1. single B atom adsorbed on clean TaC(100): r2SCAN+rVV10 shortest adatom–C bond length at the saddle point of the hop with the lowest activation energy 1.60 angstrom, vertical distance above the clean surface's outermost atom at the saddle of the minimum-barrier hop 1.17 angstrom, q_Bader at the saddle point of the easiest hop 0.16 e, absolute Hirshfeld spin moment of the adatom at the saddle point of the easiest hop 0.00 μ_B
2. Ag adatom on graphene, biaxial tensile strain ε = 1.5%, single-adatom limit: r2SCAN+rVV10 shortest adatom–C bond length at the saddle point of the hop with the lowest activation energy 2.75 angstrom, vertical distance above the clean surface's outermost atom at the saddle of the minimum-barrier hop 2.74 angstrom, q_Bader at the saddle point of the easiest hop 0.02 e, absolute Hirshfeld spin moment of the adatom at the saddle point of the easiest hop 0.85 μ_B